DFT results

clean (100) surface of TiN, reaction MoCl5 → MoCl4* + Cl* at a full inhibitor layer of butanal (bound by butanal → C4H7O* + ½ H2; 5.6 per nm²), 1.78 nm² cell, gas at 10 Pa
functional: transition-state theory on rev-vdW-DF2//r²SCAN+rVV10
remark: not checked against measurements; each molecule is taken to wait as the bound ion; from a constrained structure, not a true saddle; other bonds change too; the adsorbed precursor is ionized, so this holds only at about one per cell; the inhibitors move aside, over an unknown barrier; the product can fall back, so it assumes a further step that takes 1 s; the top may be a constrained point on the way into the layer; with estimated vibrations
log10(net TOF / s⁻¹) at 250 °C, without competing reactions: -11.0
log10(net TOF / s⁻¹) at 400 °C, without competing reactions: -11.9
log10(net TOF / s⁻¹) at 550 °C, without competing reactions: -12.4

a-SiO$_{2}$ (4.1 OH/nm²), reaction O-H* + HfCl4 → O-HfCl3* + HCl at a full inhibitor layer of butyltrihydroxysilane (bound by Si(nBu)(OH)3 + H* → SiC4H11O2* + H2O; 2.8 per nm²), less one molecule per cell,, 1.45 nm² cell, gas at 10 Pa
functional: transition-state theory on r²SCAN+rVV10
remark: not checked against measurements; one patch of a glass that a learned potential made; the slab has a lower form; the top may be a constrained point on the way into the layer; with estimated vibrations
log10(net TOF / s⁻¹) at 150 °C, without competing reactions: 4.2
log10(net TOF / s⁻¹) at 250 °C, without competing reactions: 4.1
log10(net TOF / s⁻¹) at 350 °C, without competing reactions: 4.1

bare molybdenum(110), reaction Mo(CO)6 → Mo(CO)5* + CO* at a full inhibitor layer of isopropanol (bound by iPrOH → C3H7O* + ½ H2; 3.9 per nm²), less one molecule per cell,, 1.54 nm² cell, gas at 10 Pa
functional: transition-state theory on r²SCAN+rVV10
remark: not checked against measurements; from a constrained structure, not a true saddle; the inhibitors move aside, over an unknown barrier; with estimated vibrations
log10(net TOF / s⁻¹) at 150 °C, without competing reactions: 4.2
log10(net TOF / s⁻¹) at 250 °C, without competing reactions: 4.2
log10(net TOF / s⁻¹) at 350 °C, without competing reactions: 4.1

a-Al$_{2}$O$_{3}$ (7.2 OH/nm²), reaction O-H* + AlMe2(OiPr) → O-AlMe(OiPr)* + CH4 (AlMe2(OiPr) = isopropoxodimethylaluminium) at a full inhibitor layer of acetic acid (bound by AcOH + OH* → C2H3O2* + H2O; 5.4 per nm²), less one molecule per cell,, 1.11 nm² cell, gas at 10 Pa
functional: transition-state theory on ωB97M-V//r²SCAN+rVV10
remark: not checked against measurements; one patch of a glass that a learned potential made; the reference layer relaxed to a lower form; the slab has a lower form; with estimated vibrations
log10(net TOF / s⁻¹) at 150 °C, without competing reactions: -4.9
log10(net TOF / s⁻¹) at 250 °C, without competing reactions: -2.3
log10(net TOF / s⁻¹) at 350 °C, without competing reactions: -2.5

bare Ru(0001), reaction Hf(MeCp)2Me(OMe) → C14H19HfO* + H* (by C-H scission; Hf(MeCp)2Me(OMe) = methoxo(methyl)bis(methylcyclopentadienyl)hafnium) at a full inhibitor layer of 3-hexyne (bound by hexyne → C6H9* + ½ H2; 3.2 per nm²), less one molecule per cell,, 1.57 nm² cell, gas at 10 Pa
functional: transition-state theory on optB88-vdW//r²SCAN+rVV10
remark: not checked against measurements; assumes that the H is carried off; with estimated vibrations
log10(net TOF / s⁻¹) at 150 °C, without competing reactions: -5.8
log10(net TOF / s⁻¹) at 250 °C, without competing reactions: -5.6
log10(net TOF / s⁻¹) at 350 °C, without competing reactions: -5.4

amorphous Si$_{3}$N$_{4}$ with surface densities of 4.3 NH$_{2}$ and 4.3 NH per nm², reaction [C2H3O2]* + HfCp(NMe2)3 → NMe2* + [C2H3O2]Hf(C5H5)(NMe2)2 (HfCp(NMe2)3 = (cyclopentadienyl)tris(dimethylamido)hafnium) at a full inhibitor layer of acetic acid (bound by AcOH + NH2* → C2H3O2* + NH3; 4.3 per nm²), less one molecule per cell,, 1.16 nm² cell, gas at 10 Pa
functional: transition-state theory on r²SCAN+rVV10
remark: not checked against measurements; from a constrained structure, not a true saddle; its edge-sharing tetrahedra may be unusually reactive; one patch of a glass that a learned potential made; the separated products may be too high; the slab has a lower form; with estimated vibrations
log10(net TOF / s⁻¹) at 150 °C, without competing reactions: -14.9
log10(net TOF / s⁻¹) at 250 °C, without competing reactions: -13.0
log10(net TOF / s⁻¹) at 350 °C, without competing reactions: -11.7

bare tungsten(110), reaction HfCl4 → HfCl3* + Cl* at a full inhibitor layer of HCOOH (bound by HCOOH → CHO2* + ½ H2; 7.4 per nm²), 1.48 nm² cell, gas at 10 Pa
functional: transition-state theory on rev-vdW-DF2//r²SCAN+rVV10
remark: not checked against measurements; the inhibitors move aside, over an unknown barrier; the product can fall back, so it assumes a further step that takes 1 s; with estimated vibrations
log10(net TOF / s⁻¹) at 150 °C, without competing reactions: -7.2
log10(net TOF / s⁻¹) at 250 °C, without competing reactions: -6.8
log10(net TOF / s⁻¹) at 350 °C, without competing reactions: -7.9

silicon (100) surface, 2×1 dimer reconstruction, with one hydrogen atom on each dimer atom, reaction PCl3 → PCl2* + Cl* (opening one of the surface's Si-Si bonds), 1.18 nm² cell, gas at 10 Pa
functional: transition-state theory on rev-vdW-DF2//r²SCAN+rVV10
remark: this method missed its lab check on sticking probabilities; with estimated vibrations
log10(net TOF / s⁻¹) at 150 °C, without competing reactions: -14.7
log10(net TOF / s⁻¹) at 250 °C, without competing reactions: -11.9
log10(net TOF / s⁻¹) at 350 °C, without competing reactions: -10.0
log10(net TOF / s⁻¹) at 450 °C, without competing reactions: -8.6

a-HfO$_{2}$ (6.7 OH/nm²), reaction O-H* + HfCp(NMe2)3 → O-Hf(C5H5)(NMe2)2* + HNMe2 (HfCp(NMe2)3 = (cyclopentadienyl)tris(dimethylamido)hafnium) at a full inhibitor layer of 1,3-dimethylimidazol-2-ylidene (bound by IMe + H* → C5H9N2*; 0.8 per nm²), 1.19 nm² cell, gas at 10 Pa
functional: transition-state theory on ωB97M-V//r²SCAN+rVV10
remark: not checked against measurements; from a constrained structure, not a true saddle; one patch of a glass that a learned potential made; the rate leaves out the wait in a deeper state, so may be far too fast; the top may be a constrained point on the way into the layer; with estimated vibrations
log10(net TOF / s⁻¹) at 150 °C, without competing reactions: 4.0
log10(net TOF / s⁻¹) at 250 °C, without competing reactions: 2.3
log10(net TOF / s⁻¹) at 350 °C, without competing reactions: 0.8

hydroxylated monoclinic ZrO$_{2}$($\bar{1}$11) facet bearing 4.5 bridging OH groups per square nanometer, reaction MoO2Cl2 → MoO2Cl* + Cl*, 1.33 nm² cell, gas at 10 Pa
functional: transition-state theory on HSE06-D3(BJ)//r²SCAN+rVV10
remark: r2SCAN+rVV10 missed its lab check on sticking probabilities; includes a rearrangement of the surface; other bonds change too; the product can fall back, so it assumes a further step that takes 1 s; with estimated vibrations
log10(net TOF / s⁻¹) at 150 °C, without competing reactions: -0.7
log10(net TOF / s⁻¹) at 250 °C, without competing reactions: -0.6
log10(net TOF / s⁻¹) at 350 °C, without competing reactions: -0.6
log10(net TOF / s⁻¹) at 450 °C, without competing reactions: -0.6

bare Cu(111), reaction [C3H6Cl2Si]H* + RuO4 → [C3H6Cl2Si]ORuO2(OH)* at a full inhibitor layer of trichloro(propyl)silane (bound by Si(nPr)Cl3 → SiC3H7Cl2* + Cl*; 2.0 per nm²), 1.48 nm² cell, gas at 10 Pa
functional: transition-state theory on optB88-vdW//r²SCAN+rVV10
remark: not checked against measurements; an unconfirmed saddle; the product can fall back, so it assumes a further step that takes 1 s; with estimated vibrations
log10(net TOF / s⁻¹) at 150 °C, without competing reactions: -5.9
log10(net TOF / s⁻¹) at 250 °C, without competing reactions: -6.3
log10(net TOF / s⁻¹) at 350 °C, without competing reactions: -7.3

a-TiO$_{2}$ (4.1 OH/nm²), reaction [C2H3O2]* + Hf(NMe2)4 → NMe2* + [C2H3O2]Hf(NMe2)3* (Hf(NMe2)4 = tetrakis(dimethylamido)hafnium) at a full inhibitor layer of acetic acid (bound by AcOH + OH* → C2H3O2* + H2O; 4.1 per nm²), 1.46 nm² cell, gas at 10 Pa
functional: transition-state theory on HSE06-D3(BJ)//r²SCAN+rVV10
remark: not checked against measurements; a higher saddle may lie on the way; an unconfirmed saddle; in the adsorbed product the ligand only bridges to the surface; one patch of a glass that a learned potential made; the product can fall back, so it assumes a further step that takes 1 s; with estimated vibrations
log10(net TOF / s⁻¹) at 150 °C, without competing reactions: -10.4
log10(net TOF / s⁻¹) at 250 °C, without competing reactions: -11.9
log10(net TOF / s⁻¹) at 350 °C, without competing reactions: -12.9